Formula  Symmetry  Case  Functional  Remark  Result  measured
Co$_4$Ag$_2$AlSn  P4/mmm  (1+1) SL  MACE-MPA-0 (machine-learned potential)  doubtful: it relaxed to a cell whose proportions differ from the given one's by over 8%  bulk modulus 130 GPa  -
V2InC  P63/mmc  -  SCAN+rVV10  -  density of states within about 0.4 eV of the Fermi energy 0.663 states/eV per atom  -
Ba$_2$CPNI$_2$  Cm  -  DFT-PBEsol  -  median ħω of optical transitions 5.796 eV  -
L12 Ni$_3$Ge  Pm$\bar{3}$m  -  DFT-r2SCAN  -  formation energy -0.26 eV per atom  formation enthalpy = -117 kJ/mol
TaMoC2  P-6m2  2 + 2 superlattice  MS-PBEl  -  density of states within about 0.4 eV of the Fermi energy 0.469 states/eV per atom  -
Ca$_2$Pd$_2$Ga  Fdd2  -  HSEsol  -  density of states within about 0.4 eV of the Fermi energy 0.374 states/eV per atom  -
SrNiPdGaSi  P4/nmm  (1+1) SL  DFT-r2SCAN  -  density of states within about 0.4 eV of the Fermi energy 0.541 states/eV per atom  -
MgGa$_2$Se$_4$  P$\bar{4}$2m  -  SCAN  -  direction-averaged hole mass m$_h$ (harmonic mean) 0.832 m_e  -